Simulation summary

crystal  symmetry  case  functional  remark  result  observed
Cs2LiCoC6N6  Fm-3m  -  DFT-r2SCAN  -  hole mass (harmonic mean over directions) 3.651 m_e  -
rhombohedral BiAg6PS6  R3  -  DFT-PBEsol  -  hole mass (harmonic mean over directions) 0.712 m_e  -
PF3  Ama2  -1.5% biaxial strain in the (100) plane  r²SCAN+D4  doubtful  hole mass (harmonic mean over directions) 4.827 m_e  -
cubic sodium hexafluoroantimonate(V) (NaSbF6)  Fm-3m  -  WC  doubtful  hole mass (harmonic mean over directions) 5.577 m_e  -
orthorhombic B6NP5  Pmm2  +3% biaxial strain in the (001) plane  GFN1-xTB (tight binding)  -  hole mass (harmonic mean over directions) 0.308 m_e; energy relative to the unstrained cell 21.69 meV/atom; mean in-plane stress, positive in tension 10.20 GPa  -
orthorhombic NbLu3O7  Pnma  -  SOGGA11  -  hole mass (harmonic mean over directions) 1.506 m_e  -
monoclinic Al2GaP3  Cc  +2% uniaxial strain along [100]  DFT-PBEsol  -  hole mass (harmonic mean over directions) 0.302 m_e; energy relative to the unstrained cell 3.145 meV/atom; uniaxial stress, positive in tension 2.534 GPa  -
monoclinic Sn2MgPbSeS3  Cm  on the lattice of PbCdSn2SeS3  MGGAC  -  hole mass (harmonic mean over directions) 0.216 m_e  -
monoclinic InSc4YN6  P2/m  -  DFT-PBEsol  -  hole mass (harmonic mean over directions) 0.404 m_e  -
trigonal Mn2SrO8  P-3m1  -  HLE17  doubtful  hole mass (harmonic mean over directions) 3.717 m_e  -
Be3HgSe4  P-43m  -  DFT-PBEsol  -  hole mass (harmonic mean over directions) 0.361 m_e; shear modulus (Hill average) 33.71 GPa; Young's modulus (Hill average) 87.36 GPa; elastic constant C11 104.6 GPa; elastic constant C12 54.59 GPa  -
trigonal ordered Mg0.25Zn0.75S0.75Te0.25  P3m1  +6.75% shear strain between [0001] and [1-100]  DFT-r2SCAN  -  hole mass (harmonic mean over directions) 0.336 m_e; energy relative to the unstrained cell 6.379 meV/atom; shear stress 1.260 GPa  -
orthorhombic PbH3BrClF  Pnma  at 1 GPa  rVV10  -  hole mass (harmonic mean over directions) 2.476 m_e  -
rhombohedral AuK3S2  R32  -  DFT (LDA)  -  hole mass (harmonic mean over directions) 2.052 m_e  -
tetragonal strontium hafnium oxide  I4/mcm  at 3 GPa  DFT-r2SCAN  -  hole mass (harmonic mean over directions) 2.224 m_e  -
cubic Zn4CoY  F-43m  at 5 GPa  DFT-r2SCAN  -  hole mass (harmonic mean over directions) 0.213 m_e  -
rhombohedral lithium nitrate (LiNO3)  R-3c  +1.5% uniaxial strain along [1-100], other dimensions held  SCAN  doubtful  hole mass (harmonic mean over directions) 3.669 m_e  -
triclinic C2Cl16Si6  P-1  at 4.5 GPa  GAM  doubtful  hole mass (harmonic mean over directions) 2.600 m_e  -
Cs2SnPbSe6  P1  -2% biaxial strain in the (001) plane  DFT-r2SCAN  -  hole mass (harmonic mean over directions) 1.796 m_e  -
monoclinic Si2PN3  P2_1  on the lattice of Ge2PN3  DFT-r2SCAN  -  hole mass (harmonic mean over directions) 0.750 m_e; median energy of the optical transitions 5.899 eV  -
tetragonal TlNa2PSe4  I-42m  on the lattice of Na2TlPS4  optPBE-vdW  -  hole mass (harmonic mean over directions) 0.551 m_e  -
orthorhombic Sc2Se2Te  Immm  +0.5% biaxial strain in the (001) plane  DFT-PBEsol  -  hole mass (harmonic mean over directions) 0.217 m_e; energy relative to the unstrained cell 0.491 meV/atom; mean in-plane stress, positive in tension 0.605 GPa  -
monoclinic hafnium dioxide  -  -  DFT-PBEsol  doubtful  hole mass (harmonic mean over directions) 2.616 m_e  -
hexagonal SrHOI  P6_3mc  -  mBEEF  -  hole mass (harmonic mean over directions) 0.987 m_e  -
monoclinic C6H7NO3  P2_1/m  at 1.5 GPa  DFT (LDA)  doubtful  hole mass (harmonic mean over directions) 2.229 m_e  -
monoclinic scandium(III) oxide (Sc2O3)  C2/m  +3.6% shear strain between [001] and [010]  DFT-PBEsol  -  hole mass (harmonic mean over directions) 2.527 m_e; energy relative to the unstrained cell 3.199 meV/atom; shear stress 2.377 GPa  -
trigonal ZnPbS2O8  P-3  on the lattice of BaZnS2O8  DFT-PBEsol  doubtful  hole mass (harmonic mean over directions) 2.299 m_e  -
Na2ZnSiSe4  I-4  -  AM05  doubtful  hole mass (harmonic mean over directions) 0.556 m_e  -
rhombohedral ordered MgSn0.5Ge0.5S3  R3  -  r²SCAN+D3(BJ)  -  hole mass (harmonic mean over directions) 0.764 m_e  -
monoclinic nickel(II) tungstate  -  at 2 GPa  DFT-r2SCAN  doubtful  hole mass (harmonic mean over directions) 1.730 m_e  -
monoclinic Y2C3N6  C2/m  -  SCAN  doubtful  hole mass (harmonic mean over directions) 1.571 m_e  -
guanajuatite (bismuth triselenide)  -  -  DFT-PBEsol  doubtful  hole mass (harmonic mean over directions) 0.306 m_e  Bi2Se3 (R-3m): hole mass 0.125 m_e